We ran r2SCAN+D3(BJ) on NbW3SSe7 in P3m1 (at 3 GPa) and found that its mean atomic volume is 19 Å3/atom.
We ran MACE-MPA-0 (machine-learned potential) on intermetallic Sc$_{2}$CoIn$_{8}$ in P4/mmm, No. 123 and found that its E$_{form}$ is -0.2 eV/atom.
We ran LDA on Nb2Ti2BiSb in I4mm and found that its N(E) within ~0.2 eV of E$_{F}$ is 0.779 states/eV per atom.
We ran PBEsol on La$_{6}$Sb$_{3}$PSe$_{2}$ in C2/m, No. 12 (keeping the La$_{6}$As$_{3}$PSe$_{2}$ lattice) and found that its theoretical E$_{g}$ is 0.0 eV.
We ran PBEsol on intermetallic NiPdIn$_{2}$ in Pmm2, No. 25 and found that its mean atomic volume is 16 Å3/atom.
We ran PBEsol on MoGa in I41/amd and found that its N(E) within ~0.2 eV of E$_{F}$ is 0.618 states/eV per atom.
When intermetallic Ti$_{8}$NiCu$_{3}$ in P4/mmm, No. 123 is calculated with HSE06, the theoretical E$_{g}$ is 0.0 eV.
We ran r2SCAN+D3(BJ) on Hf2PtS2Se4 in Cm and found that its smallest first-neighbour distance of selenium is 2.516 angstrom and its largest Se–ligand distance in the first coordination shell is 2.711 angstrom.